crystal & symmetry & case & method & result \\
\hline
Mg$_2$SI$_2$ & P$\bar{3}$m1, No. 164 & (0001) slab & r2SCAN+rVV10 & γ$_{surf}$ 0.12 J m⁻² \\
Sr$_2$BeSi & R3m, No. 160 & - & r2SCAN & bulk modulus B 30 GPa \\